compound; system; functional; isotropic ¹⁴N hyperfine coupling a [MHz]; axial ¹⁴N hyperfine coupling b (A∥ = a + 2b) [MHz]; quadrupole coupling eQVzz/h of ¹⁴N [MHz]; net spin on the atom (in its Voronoi cell) [electrons]
gallium mononitride (GaN); Os-on-Ga substitution (Os_Ga), charge 0, spin 1/2, about Cs symmetry, nucleus: N with 3 Ga at 1.93 to 1.96 Å and 1 Os at 1.98 Å, 1.98 Å from the atom with the most spin; PBEsol on HSE06 geometries; 1.30; 3.08; -0.59; 0.061
aluminium nitride (AlN); Y–Mg complex (Y_Al–Mg_Al), charge +1, spin 1, about C1 symmetry, nucleus: N with 3 Al at 1.90 to 1.94 Å and 1 Mg at 2.11 Å, 3.09 Å from the atom with the most spin; DD-PBE0 on HSE06 geometries; 8.49; 16.1; 5.26; 0.676